DFT results

NdAlO3(0001)/BeO(0001)A stack, lattice match 2 by r²SCAN+rVV10 with HSE06 band edges (remark: 4f levels left out) -> ΔEv (NdAlO3 relative to BeO) 3.70 eV, ΔEc (NdAlO3 relative to BeO) -0.214 eV